- Ca2CuF8 (C2/m), (100) surface, 8.9 Å film: r2SCAN meta-GGA electron affinity 7.1 eV
- barium iron tantalum oxide Ba$_{3}$FeTa$_{2}$O$_{9}$ (No. 164), V$_{O}^{0}$ defect (next to 2 Ta), 30-atom simulation cell: MS0 density of states N(E) averaged over approximately E$_{F}$ ± 0.4 eV 0.199 states/eV per atom, spin polarization ratio near the Fermi energy -68.14 %, total spin magnetic moment of the cell 7.099 μ_B, largest atomic spin magnetic moment 3.574 μ_B
- Ca3Pt2In3 (P31m), Ir substituting for Pt, 1 in 6: HSE06 hybrid DFT density of states N(E) averaged over approximately E$_{F}$ ± 0.4 eV 0.438 states/eV per atom
- intermetallic Nb$_{2}$MoZn(110) surface (No. 123), slab thickness = 11.5 Å: r2SCAN+SOC (remark: doubtful: it includes the strain energy of another functional's geometry) surface energy σ 2.3 J/m^2
- intermetallic MnFe$_{8}$Pt$_{3}$ (No. 10), Au$_{Pt}$ defect (next to 11 Fe and 1 Mn), on 1 of 6 sublattice sites: HSE06 hybrid DFT (remark: not the ground state; doubtful: it includes the strain energy of another functional's geometry) substitution energy E$_{sub}$ 0.5 eV
- NbS$_{2}$ (niobium disulphide) (No. 166), nanosheet, N = 4 layers: rev-vdW-DF2 vacuum work function 5.6 eV
- intermetallic TiCu$_{3}$Al$_{2}$ (No. 194): GGA-PBEsol formation enthalpy -0.3 eV per atom
- Pb$_{8}$Sn$_{2}$S$_{5}$Se$_{5}$ (No. 2): HSE06 hybrid DFT theoretical largest eigenvalue gap in the neighborhood of the Fermi level 0.370 eV, theoretical E$_{LUMO}$ − E$_{HOMO}$ 0.370 eV
- intermetallic Ti$_{3}$Ru$_{4}$Al (No. 47), Ru$_{Al}^{0}$ defect, 32-atom simulation cell: BEEF-vdW (remark: doubtful: the average over energy may be far from the value at the Fermi level itself, and can even change the other way) density of states N(E) averaged over approximately E$_{F}$ ± 0.4 eV 0.405 states/eV per atom
- RhPoBr (No. 12), nanosheet, number of layers: 1: r2SCAN+D3(BJ) ionisation energy 5.3 eV
- AgGaP$_{2}$Se$_{6}$ (No. 163), nanosheet, number of layers: 1: HSE06+D3 avg. NN distance r$_{NN}$ 2.303 Å, vertical distance between the top and bottom atoms 3.427 Å, cell length a 6.377 Å
- intermetallic Zr$_{2}$Ni$_{4}$InGa(11-20) surface (No. 164), slab thickness = 10.4 Å: GGA-PBEsol vacuum work function 4.4 eV
- lanthanum platinum germanide La$_{3}$Pt$_{3}$Ge (No. 2): HSE06 hybrid DFT (remark: doubtful: it includes the strain energy of another functional's geometry) formation enthalpy -1.2 eV per atom
- calcium scandium copper selenide CaScCuSe$_{3}$ (No. 11): HSE06 hybrid DFT theoretical lowest direct bandgap 1.317 eV
- rubidium rhenium iodide Rb$_{2}$ReI$_{6}$ (No. 225), (111) surface, slab thickness = 13.0 Å: HSE12 (remark: not the ground state; doubtful: it includes the strain energy of another functional's geometry) surface energy σ 0.0 J/m^2
- Al$_{5}$NAs$_{4}$(010) surface (No. 8), slab thickness = 5.8 Å: HISS theoretical band-gap energy 1.4 eV